{"compound": "CH3-terminated Si(111) (one CH3 per top-layer Si)", "system": "etch step (*Si)3Si(CH3) + H2O(g) + H2O(g) → (*Si)3Si(OH) + CH4(g) + H2O(g) (H2O replacing CH3, with a second H2O as the proton's relay), 1.15 nm² cell", "method": "HSE06-D3(BJ)//r²SCAN+rVV10 with a ωB97M-V cluster correction", "remark": "r2SCAN+rVV10 missed its lab check on barriers", "E_act (adsorbed reactants → TS) [eV]": 3.55, "ΔE‡ measured from the separated reactants [eV]": 3.13, "reverse activation barrier with respect to the adsorbed final state [eV]": 4.37}
{"compound": "methylated a-SiO2 representing SiOCH, with surface densities of 2.8 nm⁻² for Si-CH3 and 1.4 nm⁻² for OH", "system": "reaction O-H* + Si(nBu)(OH)3 → O-Si(nBu)(OH)2* + H2O (Si(nBu)(OH)3 = butyltrihydroxysilane), 1.45 nm² cell", "method": "rev-vdW-DF2//r²SCAN+rVV10", "remark": "r2SCAN+rVV10 missed its lab check on barriers; one patch of a glass that a learned potential made; the slab may have a lower form", "surface reaction barrier starting from the adsorbed state [eV]": 1.34, "transition-state energy referenced to the reactants at infinite separation [eV]": 0.29}